According to DFT (LDA), the ZrTaSi (100) surface (P4/nmm) (9.5 Å film) has an electron work function of 4.23 eV.
At the HISS level, Se substituting for C (next to 6 Zr) in Al4Zr2C5 (C2/m) (1 in 15) shows a N(E) within ~0.4 eV of E_F of 0.089 states/eV per atom.
According to DFT-r2SCAN, monoclinic LaVO4 has a formation energy per atom of -3.28 eV per atom.
At the DFT-PBEsol level, a gold atom occupying a tin lattice site (AuSn) in Cu3Sn (P63/mmc) (25% Au) shows a N(E) within ~0.4 eV of E_F of 0.291 states/eV per atom.
According to DFT-r2SCAN, Tl3SeF (P21/m) has an a of 7.752 Å, a b-axis lattice constant of 4.266 Å, a cell length c of 8.820 Å, a mass density of 8.145 g/cm³, a nearest-neighbor distance averaged over all atoms of 2.772 Å and a lattice parameter β (conventional cell) of 96.28 degrees.
According to DFT-r2SCAN, the HgSn3SbP (010) surface (P21/m) (6.0 Å film) has an electron work function of 4.35 eV.
At the PBEsol+DMFT level, γ-TiAl (P4/mmm) shows a maximum long-time d-shell magnetic moment in the paramagnetic phase of 0.306 Bohr magnetons and an instantaneous d-shell moment (maximum over sites) of 1.658 Bohr magnetons.
At the DFT-HSE06 level, the Sb4Se3Te3 (100) surface (Immm) (8.5 Å film) (remark: doubtful) shows an electron work function of 4.68 eV.